formula  system  method  remark  result  experimental value
Mn₂Au(001) on AgGaTe₂(101)  -  r2SCAN+rVV10 with HSE06 band edges  this method failed a lab check: a barrier's change between two metals on one substrate  ΦBn 0.66 eV; ΦBp 0.39 eV  -
Cr3Si on F-terminated diamond(111)  -  r2SCAN with HSE06 band edges  this method failed its lab check  ΦBn 0.51 eV; ΦBp 4.78 eV  -
a-B₀.₈Hf₀.₂O₁.₃₇N₀.₁₅/GaN insulator-semiconductor interface  -  r2SCAN with hybrid band edges  a learned potential made the glass; this method failed a lab check: barrier for electrons  electron injection barrier 3.577 eV  -
1L-h-BN supported on Zn(0001)  -  r2SCAN+rVV10 with HSE06 band edges  -  ΦBn 2.778 eV; ΦBp 2.843 eV  -
RuO₂ on Ge(110)  -  r2SCAN with HSE06 band edges  this method failed its lab check  ΦBn 0.57 eV; ΦBp 0.08 eV  -
Ta on Si(001)  -  r2SCAN with HSE06 band edges  this method failed a lab check: a barrier's change between two contacts on one III–V crystal; this method failed a lab check: a barrier's change between two nitrides or other such compounds on Si or Ge  ΦBn 0.37 eV; ΦBp 0.75 eV  Ta on Si: Schottky barrier for electrons = 0.59 eV (n-type, approximate typical value, thin silicide layer forms at interface)
PdCoO₂(0001) on KLaTe₂(101̄4)  -  r2SCAN+rVV10 with HSE06 band edges  this method failed a lab check: a barrier's change between two metals on one substrate  ΦBn 0.59 eV; ΦBp 1.37 eV  -
NiAs₂ on H-terminated diamond(110)  -  r2SCAN with HSE06 band edges  this method failed its lab check  ΦBn 4.91 eV; ΦBp 0.39 eV  -
Ag(111)/TiO₂(001) (brookite type) stack  -  r2SCAN+rVV10 with HSE06 band edges  -  ΦBn 0.58 eV  Ag on TiO2: Schottky barrier for electrons = 0.9 eV (film, approximate, after annealing at 250 C in air, I-V)
TiAl(101)/olivine-type BeAl₂O₄(101) stack  -  r2SCAN+rVV10 with HSE06 band edges  -  ΦBn 3.64 eV  -
Mo₂N(001) on Ge₂As₂Te₅(0001)  -  r2SCAN+rVV10 with HSE06 band edges  this method failed a lab check: a barrier's change between two metals on one substrate  ΦBn -0.04 eV; ΦBp 0.49 eV  -
Re(101̄1) on TiP₂S₆(100)  -  r2SCAN+rVV10 with HSE06 band edges  this method failed a lab check: a barrier's change between two metals on one substrate  ΦBn 0.60 eV; ΦBp 1.72 eV  -
Zr_Ni at the NiGe(010)/Ge(001) interface  1.55×10¹⁴ per cm²  r2SCAN  another sort of site lies lower; the Fermi level reaches a band edge; a lone dopant may differ; an idealized interface; this method failed its lab check  electron Schottky barrier height 0.36 eV; hole barrier height 0.00 eV  -
Au(001)/X1 oxyorthosilicate-type La₂SiO₅(100) stack  -  r2SCAN+rVV10 with HSE06 band edges  -  ΦBn 3.66 eV  -
Nb₃Pt on diamond(111)  -  r2SCAN with HSE06 band edges  this method failed its lab check  ΦBn 3.95 eV; ΦBp 1.35 eV  -
a-Zr₀.₆Nb₀.₄O₂.₂/4H-SiC insulator-semiconductor interface  -  r2SCAN with hybrid band edges  a learned potential made the glass; this method failed a lab check: barrier for electrons  electron injection barrier -0.065 eV  -